Calculated properties

Within PBEsol, Ti$_2$GeN (11-20) (R-3m) (film 9.0 angstroms in thickness) is found to have a surface energy of 2.0 J/m2.
Within r2SCAN+SOC, Ba$_2$AgSi (11-20) (R3m) (film 9.1 angstroms in thickness) (remark: doubtful: it includes the strain energy of another functional's geometry) is found to have a surface energy of 0.5 J/m2.
Within HSE06, In$_2$BiTe (110) (Cmcm) (film 9.1 angstroms in thickness) (remark: doubtful: it includes the strain energy of another functional's geometry) is found to have a surface energy of 0.2 J/m2.
CuAl$_3$ (11-20) (R-3m) (film 4.2 angstroms in thickness) was studied in optB86b-vdW (remark: doubtful: it includes the strain energy of another functional's geometry), where its surface energy equals 1.2 J/m2.
Within r²SCAN, MgZn$_4$S$_4$Te (11-20) (R3m) (film 5.9 angstroms in thickness) is found to have a surface energy of 0.4 J/m2.
Hg$_4$ZnSe$_4$Te (010) (Imm2) (film 8.7 angstroms in thickness) was studied in r²SCAN, where its surface energy equals 0.2 J/m2.
InGaAsSb (110) (P4mm) (film 16.1 angstroms in thickness) was studied in PBEsol, where its surface energy equals 0.3 J/m2.
The (100) surface of Cu2GaAsSe4 (I-42m) (14.2 Å film) was studied in r2SCAN+D3(BJ)+SOC (remark: doubtful: it includes the strain energy of another functional's geometry), where its surface energy equals 0.7 J/m2.
Rb$_2$NbO$_3$F (100) (I4mm) (film 10.0 angstroms in thickness) was studied in r²SCAN, where its surface energy equals 0.7 J/m2.
Within HISS, Mg$_2$Cd$_3$Se$_2$Te$_3$ (100) (Imm2) (film 4.5 angstroms in thickness) (remark: doubtful: it includes the strain energy of another functional's geometry) is found to have a surface energy of 0.3 J/m2.
BaSrCdAs$_2$ (110) (Cmc2$_1$) (film 8.7 angstroms in thickness) was studied in PBEsol+D3(BJ) (remark: doubtful: it includes the strain energy of another functional's geometry), where its surface energy equals 1.2 J/m2.
Mg$_4$YPt$_2$ (001) (P4$_2$/mnm) (film 4.4 angstroms in thickness) was studied in PBEsol, where its surface energy equals 1.1 J/m2.
The (110) surface of Hf2VPt (P4/mmm) (6.9 Å film) was studied in PBEsol (remark: doubtful), where its surface energy equals 2.1 J/m2.
Within BEEF-vdW, BaZrF$_6$ (110) (Cmme) (film 6.3 angstroms in thickness) (remark: doubtful: it includes the strain energy of another functional's geometry) is found to have a surface energy of 0.2 J/m2.
ScRuPtSn (100) (I-4m2) (film 6.4 angstroms in thickness) was studied in vdW-DF3-opt1 (remark: doubtful: it includes the strain energy of another functional's geometry), where its surface energy equals 1.8 J/m2.
YZr$_2$Ga (110) (Cmcm) (film 4.2 angstroms in thickness) was studied in HSE06 (remark: doubtful: it includes the strain energy of another functional's geometry), where its surface energy equals 1.6 J/m2.
Within HSE06, Ag$_3$Cu$_2$Al$_3$ (11-20) (P3m1) (film 5.7 angstroms in thickness) (remark: doubtful: it includes the strain energy of another functional's geometry) is found to have a surface energy of 0.9 J/m2.
Within r²SCAN, NiCu$_3$Al (11-20) (R3m) (film 6.5 angstroms in thickness) (remark: doubtful: it includes the strain energy of another functional's geometry) is found to have a surface energy of 1.6 J/m2.
V$_4$AgS$_8$ (001) (I-4m2) (film 9.6 angstroms in thickness) was studied in PBEsol, where its surface energy equals 0.3 J/m2.
Within HISS, the (110) surface of Ti3Ta2Ru4Co (P4mm) (8.6 Å film) (remark: doubtful: it includes the strain energy of another functional's geometry) is found to have a surface energy of 2.5 J/m2.
Y$_2$CN$_2$O$_2$ (11-20) (P-3m1) (film 9.2 angstroms in thickness) was studied in optB86b-vdW (remark: doubtful: it includes the strain energy of another functional's geometry), where its surface energy equals 1.2 J/m2.
Within r²SCAN, monoclinic TlAsSe₃(100) (P2₁, No. 4) (film 14.3 angstroms in thickness) (remark: doubtful: it includes the strain energy of another functional's geometry) is found to have a surface energy of 0.3 J/m2.
Within LDA, the (10-10) surface of Pt3Pd2Cu (P-3m1) (7.1 Å film) (remark: doubtful: it includes the strain energy of another functional's geometry) is found to have a surface energy of 2.5 J/m2.
SrTe (10-10) (P6$_3$/mmc) (film 8.0 angstroms in thickness) was studied in HSE06, where its surface energy equals 0.4 J/m2.
MnFe$_4$Ni (010) (Amm2) (film 5.7 angstroms in thickness) was studied in PET-OMat-S (machine-learned potential), where its surface energy equals 2.4 J/m2.
Within HSE06, the (11-20) surface of Ti4GeC2Bi (P-6m2) (4.7 Å film) (remark: doubtful: it includes the strain energy of another functional's geometry) is found to have a surface energy of 1.9 J/m2.
The (110) surface of Heusler TiPd2Al (Fm-3m) (15.3 Å film) was studied in HSE06 (remark: doubtful: it includes the strain energy of another functional's geometry), where its surface energy equals 1.5 J/m2.
Within MACE-MPA-0 (machine-learned potential), the (101) surface of V5Cr4Zn (P4/mmm) (5.7 Å film) is found to have a surface energy of 2.8 J/m2.
Nb$_2$Cu (101) (I4/mcm) (film 3.8 angstroms in thickness) was studied in r2SCAN+SOC (remark: doubtful: it includes the strain energy of another functional's geometry), where its surface energy equals 2.2 J/m2.
Within MS0, Cd$_6$SSe$_5$ (100) (Cmmm) (film 8.4 angstroms in thickness) (remark: doubtful: it includes the strain energy of another functional's geometry) is found to have a surface energy of 0.3 J/m2.
The (100) surface of NaAuO2 (Cmcm) (7.2 Å film) was studied in HISS (remark: doubtful: it includes the strain energy of another functional's geometry), where its surface energy equals 0.2 J/m2.
Li$_2$PbGeSe$_4$ (100) (I-42m) (film 3.4 angstroms in thickness) was studied in PBEsol, where its surface energy equals 0.4 J/m2.